DFT results

DFT (r2SCAN) gives Ge_Ga near the a-Al2O3/a-InGaZnO4 interface (d = 0.2 Å from interface 2 into a-InGaZnO4, local coordination 5 × O) (remark: one site in one model; shallow levels aren't counted) a stable charge across the gap of amorphous InGaZnO4 of 1 e.